First-principles data

compound & space group & system & theory & remark & result & observed \\
\hline
MnGeSe4 & P2/m & 2D sheet, 1 layer & r2SCAN+rVV10 & - & cleaving energy 0.29 J m⁻² & - \\
MgTe (magnesium telluride) & R3m & - & TASK & - & calculated widest gap in the density of states around E_F 4.678 eV; calculated ε(lowest unoccupied) − ε(highest occupied) 4.678 eV & MgTe (phase not stated): band gap = 3.5 eV (approximate value) \\
NaAcTe2 & R-3m & (11-20) surface, 7.1 Å film & N12-SX & - & conduction band minimum below the vacuum level 2.43 eV & - \\
Y3PtPd2In3 & P31m & neutral Y vacancy, 27-atom cell, from the pure elements & SevenNet-l3i5 (machine-learned potential) & - & ΔE_f 2.52 eV & - \\
CoPSe (cobalt phosphoselenide) & Pca21 & (010) facet, 11.1 Å film & HISS & - & ionization energy 5.99 eV & - \\
Co2Ni2GeSi3 & Pm & neutral silicon-on-germanium antisite, 32-atom cell, from the pure elements & AM05 & doubtful: it includes the strain energy of another functional's geometry & ΔE_f -0.57 eV & - \\
nickel tin antimonide NiSnSb & Pmn21 & (100) facet, 10.3 Å film & mBEEF & doubtful: it includes the strain energy of another functional's geometry & surface energy 0.93 J m⁻² & - \\
CoNiW2P4 & P-3m1 & (10-10) surface, 8.6 Å film & DFT-PBEsol & - & surface energy 2.16 J m⁻² & - \\
In2AlAs2Sb & I-4m2 & (100) facet, 10.8 Å film & PBEsol+D3(BJ) & - & ionization energy 4.68 eV & - \\
PtN2 (platinum pernitride) & Pa-3 & beryllium incorporated on the platinum sublattice, 1 in 8 & DFT-PBEsol & - & substitution energy E_sub 0.49 eV & - \\
HfPtPdCu intermetallic & I-4m2 & - & hybrid DFT (HSE06) & doubtful: it includes the strain energy of another functional's geometry & formation energy per atom -0.89 eV/atom & - \\
lithium terbium selenide LiTbSe2 & R-3m & - & HISS & - & largest single-site spin moment (m_max) 6.002 μB & - \\
Zr4Co3Rh3Ni6 intermetallic & Fmmm & - & DFT-PBEsol & - & average bond length from Co to its 12 closest atoms 2.642 Å & - \\
wurtz-stannite Ag2CdSiS4 & - & gallium incorporated on the cadmium sublattice, 1 in 4 & DFT (r2SCAN) & - & substitution energy E_sub 1.31 eV & - \\
BaPd2GaSb & P4/nmm & (100) surface, 9.3 Å film & v2-sregTM & - & average DOS within approximately ±0.2 eV of the Fermi level 0.611 states/eV per atom & - \\
Ge5Si2C & Cmm2 & - & r2SCAN+SOC & doubtful & average DOS within approximately ±0.4 eV of the Fermi level 0.064 states/eV per atom & - \\
CmPd3 & - & slab model of the (111) surface, about 7 Å thick & DFT-PBEsol & not the ground state & net magnetic moment μ 1.77 Bohr magnetons per atom & - \\
Zr2CrTiMn2 intermetallic & Cmcm & - & DFT-PBEsol & doubtful: the cell and its end members may not have kept one structure & energy of mixing ΔE_mix (reference states: Zr2CrMn3 and Zr2CrTi3, both in space group P63/mmc) -39.05 meV atom⁻¹ & - \\
NbCr2W2 intermetallic & Cm & - & MACE-MPA-0 (machine-learned potential) & - & formation energy per atom 0.08 eV/atom & - \\
Ba2Mg3Ag intermetallic & R-3m & - & SOGGA & - & average DOS within approximately ±0.4 eV of the Fermi level 0.876 states/eV per atom & - \\
BaPt2GeBi & P21/m & (010) surface, 4.7 Å film & hybrid DFT (HSE06) & - & calculated bandgap 0.00 eV & - \\
CaAg2Ga & Pnma & (100) surface, 11.6 Å film & DFT-PBEsol & - & work function 2.82 eV & - \\
In3GaAl2N3AsP2 & P1 & - & hybrid DFT (HSE06) & doubtful: it includes the strain energy of another functional's geometry & energy of mixing ΔE_mix (reference states: Ga4Al2N3AsP2 and In4Al2N3AsP2, both in space group R3) -25.32 meV atom⁻¹ & - \\
Ba2OFAt & C2/m & lanthanum incorporated on the barium sublattice (5-fold site), 1 in 12 & hybrid DFT (HSE06) & doubtful: the moment doesn't fit the electron count, so bands are partly filled on this k-mesh & calculated widest gap in the density of states around E_F 3.433 eV; calculated ε(lowest unoccupied) − ε(highest occupied) 0.000 eV; net magnetic moment of the simulation cell (spin only) 0.750 μB; largest single-site spin moment (m_max) 0.038 μB & - \\